Computed values

Q: What does vdW-DF give for an Ir atom occupying a Ru lattice site in RuY3O7 (C2221, No. 20) (1 in 4) (remark: not the ground state; doubtful: the moment doesn't fit the electron count, so bands are partly filled on this k-mesh)?
A: The net spin moment of the cell is 9.638 μB and the largest spin moment on one atom is 1.875 μB.

Q: What does r2SCAN give for the (100) surface of AgIn8 (I4/mmm) (9.8 Å film)?
A: The surface energy is 0.36 J/m².

Task: estimate the PET-OMat-S (machine-learned potential) result for the (10-10) face of PdCo (P-3m1, No. 164) (6.8 Å film).
Answer: surface energy 1.63 J/m²

Task: estimate the r2SCAN result for Ga4Al2PSb3As2 (P1).
Answer: volume 25.3 Å³ per atom

Q: What does HSE06 give for the (100) face of CrLiKO4 (I-4, No. 82) (8.3 Å film)?
A: The calculated smallest direct gap is 4.483 eV.

Q: What does HSE06 give for In4PdSr (Cmcm, No. 63)?
A: The elastic Debye temperature is 222.9 K.

Task: estimate the r2SCAN result for SnGeSc4Te8 (C222, No. 21).
Answer: mean distance from Sn to its 6 nearest neighbours 3.070 Å

Q: What does PBEsol give for the (100) face of CrMn2CGe (I4/mcm, No. 140) (7.8 Å film)?
A: The work function is 3.84 eV.

Task: estimate the r2SCAN result for the (010) surface of TiMo3 (P21/m) (8.8 Å film).
Answer: density of states within about 0.2 eV of the Fermi level 0.778 states/eV per atom

Q: What does HSE06 give for a Ge atom occupying a C lattice site (site 1 of 3) in B4C (Cm, No. 8) (1 in 12) (remark: doubtful: it includes the strain energy of another functional's geometry)?
A: The substitution energy is 2.31 eV.

Task: estimate the WC result for the (101) surface of Ti4NiZn (P4/mmm) (11.4 Å film).
Answer: work function 2.66 eV

Q: What does PET-OMAD-S (machine-learned potential) give for Al2ScSi2 (P-3m1, No. 164)?
A: The lowest optical phonon at the zone centre (negative if imaginary) is 159.2 cm⁻¹.